Calculated properties

Crystal & Symmetry & Functional & Formation energy per atom [eV per atom] \\
\hline
Fe₉Si₅O₂₀ & #5 & r²SCAN+U & -2.21 \\
AgCuI₂ & #122 & r²SCAN+rVV10 & -0.20 \\
Ho₃Cu₄Sn₄ & #12 & r2SCAN & -0.55 \\
NaCaNi₂F₇ & #74 & r²SCAN+U & -2.96 \\
Ra₅PdTl₂ & #69 & r2SCAN & -0.34 \\
YUO₄ & #70 & PBE & -3.44 \\
BaThO₃ (barium thorate) & #62 & LDA & -3.66 \\
BaSrPdTeO₆ & #82 & r2SCAN & -1.91 \\
LaAlF₆ & #166 & PBEsol & -3.81 \\
CsBC₂O₆ & #9 & PBE & -1.74 \\
Ti2B2C & R-3m & r2SCAN & -1.05 \\
K₃Ta₃O₆(BO₃)₂ & #189 & PBE & -2.64 \\